rhombohedral WMoS4 (R3m, No. 160), Al(Mo) (site 2 of 2), doped with 16.7% aluminum; r²SCAN+D3(BJ) (remark: doubtful); net spin magnetic moment per cell: 0.217 μB; max. atomic spin moment ms: 0.064 μB